First-principles data

At the r²SCAN level, zirconium monosulfide (P6_3/mmc) shows a unit cell dimension a of 3.404 Å, a c lattice constant of 7.065 Å, a ρ of 5.776 g/cm³, an average nearest-neighbor distance ⟨dNN⟩ of 2.642 Å and a minimum distance between any two atoms of 2.642 Å.
At the GGA-PBE level, a (100)-oriented ordered Sn0.5Ge1.5Pb surface (I-4m2) (slab thickness = 6.7 Å) shows a workfunction of 4.57 eV.